formula  space group  case  theory  remark  θD from the mean sound velocity [K]
TiRu3  I4/mmm  -  DFT-PBEsol  -  431.5
Zn2SnSiP4  I-4  -  DFT-r2SCAN  -  424.6
D0a MoNi3  -  -  DFT-HSE06  -  476.1
BaYSe2F  P4/mmm  -  DFT-r2SCAN  -  288.2
RbScSSe  R3m  -  DFT-PBEsol  -  305.6
ordered LaAl0.75In0.25  C2/m  -  DFT-PBEsol  -  265.1
Ce4CuPt3In2  Amm2  -  DFT-PBEsol  -  222.8
CsMg4PAs2  P4/mmm  -  DFT-r2SCAN  -  287.5
Cd2CuHgTe4  Pmm2  -  MACE-MPA-0 (machine-learned potential)  -  146.5
CsK2I3  P-3m1  -  DFT-r2SCAN  -  118.6
PuSn3  Pm-3m  -  DFT-PBEsol  not the ground state  222.0
YTaN2O  P4mm  at 10 GPa  DFT-HSE06  -  423.6
CsRb2Au3Sb2  R-3m  -  WC  -  118.0
SrMg3SnN4  Cm  -  DFT-r2SCAN  -  490.2
NiAs-type PtSn  P63/mmc  -  DFT-r2SCAN  -  238.7
Y4Ru4Ga  C2/m  -  DFT-r2SCAN  -  262.1